Calculated properties

| crystal | symmetry | theory | mass that the first step takes up as O2 [%] |
|---|---|---|---|
| copper diselenide | P1, #1 | r2SCAN+rVV10 | 21.7 |